DFT-HSE06 predicts that La3Mn2Sb3O14 (space group R-3m) has a calculated largest gap near EF of 2.535 eV, a calculated E_gap (HOMO-LUMO) of 2.535 eV and a maximum spin magnetic moment on a single atom of 4.462 μ_B.
DFT-HSE06 predicts that Ta2VO6 (space group P42/mnm, no. 136) (remark: not the ground state) has a calculated largest gap near EF of 1.487 eV, a calculated E_gap (HOMO-LUMO) of 1.487 eV and a maximum spin magnetic moment on a single atom of 2.343 μ_B.